Formula	Space group	Method	Shear modulus [GPa]	Young's modulus [GPa]
HgNi3O4	P6_3/mmc, #194	r2SCAN+U	33	93
Ba2Cu5O10	P2/m, #10	DFT (r2SCAN)	17	46
As9F	R3, #146	r2SCAN+rVV10	11	25
Sc3Ga5O12	Ia-3d, #230	DFT (r2SCAN)	86	223
Cu3ZnFe8O16	P1	r2SCAN+U	61	165
SrN	C2/m, #12	DFT (r2SCAN)	28	70
Mg2CoWO6	C2/m	r2SCAN+U	57	145
V3WFe8Ga4	Pm-3m, #221	DFT (r2SCAN)	99	247
CsSbO3	R-3	DFT (r2SCAN)	19	46
Cu2ZnGeS4	Pc	DFT (r2SCAN)	37	97
Fe3(HPO4)(H2PO4)(OH)6·6H2O	P1, #1	r2SCAN+U+rVV10	30	78
Fe2Co4AlSi	P4/mmm	DFT (r2SCAN)	125	314
Ga27As25N2	P1, #1	DFT (r2SCAN)	49	121
Fe2WO6	R3m, #160	DFT (r2SCAN)	35	94
Be(NO3)F	R3, #146	r2SCAN+rVV10	5.7	13.8
InMo6Se8 Chevrel phase	-	DFT (r2SCAN)	16	42
CaCl2	Pbcn, #60	DFT (r2SCAN)	12	32
Cr2SiO4	Fddd, #70	DFT (r2SCAN)	69	173
Ti2Cu3Al	P6_3/mmc, #194	DFT (r2SCAN)	74	188
fluorite-type PtGa2	Fm-3m	DFT (r2SCAN)	23	66
FeIr3	I4/mmm, #139	DFT (r2SCAN)	168	426
Co2VO5	Pnnm, #58	r2SCAN+U	36	94
Mn3Co6Ge2P	Immm, #71	DFT (r2SCAN)	105	271
Zn3NiO4	Cm	r2SCAN+U	38	104